Simulation summary

CuP3O9 (space group P2_12_12_1, orthorhombic) by r²SCAN+U -> highest magnetic moment on any atom 1.12 μ_B, saturation magnetization 0.15 T, energy change from FM to the most stable non-FM ordering 1 meV per magnetic atom
cadmium indium selenide (space group I-42m, tetragonal) by DFT-r2SCAN -> computed Kane parameter E_p for the transition across the lowest direct bandgap 5.21 eV
Sr4SnN4 (space group P-1, triclinic) by HSEsol -> computed smallest direct band-gap energy E_g,dir 1.80 eV, theoretical density 5.18 g cm⁻³, energy relative to competing phases 29 meV/atom
AgCuHgGeS4 (space group I-4, tetragonal) by r²SCAN+rVV10 -> magnetic moment per atom 0.0 μ_B/atom
ScCuSi (space group P-62m, hexagonal) by DFT-r2SCAN -> heat of formation -0.7 eV/atom
YAu3Ga2 (space group Pnma, orthorhombic) by DFT-r2SCAN -> atomic volume 20 Å³ per atom
tetradymite-type Hf2PTe2 by DFT-r2SCAN -> atomic volume 26 Å³ per atom
ZnGaPS (space group R3m, rhombohedral) by DFT-r2SCAN -> BTE-calculated LTC along the a axis at room temperature using r2SCAN 30.26 W/m·K, b-axis κ_l at room temperature obtained by solving the BTE with the r²SCAN functional 30.26 W/m·K, κ_ph ∥ c (300 K, BTE, r2SCAN) 33.10 W/m·K, phonon mean free path at 50% cumulative lattice thermal conductivity at room temperature (BTE, r2SCAN) 408.2 nm, κ_L (avg., isotopically pure, 300 K, r2SCAN-BTE) 32.63 W/m·K, four-phonon scattering rate of heat-carrying phonons normalized to their total rate at room temperature (Boltzmann equation, r2SCAN functional) 10.2 %